DFT results

| formula | symmetry | method | result |
|---|---|---|---|
| Be5Ga4B6S20 | I-4 | HSEsol | formation enthalpy -0.78 eV atom⁻¹ |
| Cl1 F3 O1 | Cm | r2SCAN+rVV10 | average volume per atom 13.8 Å^3/atom |
| Li6 Ni1 O6 Sr1 | R3̄m | PBE | density ρ 3.62 g/cc; atomisation energy per atom 4.19 eV atom⁻¹ |
| AgCu3Co4O12 | Im-3 | r2SCAN | magnetic moment per atom 0.10 μB per atom |